Task: estimate the r2SCAN+rVV10 result for the reaction 1/2 H2(g) → H(surface) on Si(111), each top Si atom capped by one H, after adsorption of 3.5 H nm⁻² (surface area of 1.15 nm² per cell) (remark: this method missed its lab check on metals; a rebuilt layer, which a real surface needn't reach).
Answer: average ΔE of reaction over the coverage range from zero to the present coverage 0.18 eV and average reaction energy from 1.7 per nm² to this coverage 0.06 eV

Task: estimate the rev-vdW-DF2//r2SCAN+rVV10 result for the reaction 1/2 I2(g) → I(surface) on I-adsorbed Nb(110) (θ = 4.3 I/nm², initially adsorbate-free surface) (surface area of 0.92 nm² per cell) (remark: r2SCAN+rVV10 missed its lab check).
Answer: average ΔE of reaction over the coverage range from zero to the present coverage -2.87 eV and average reaction energy from 3.3 per nm² to this coverage -2.73 eV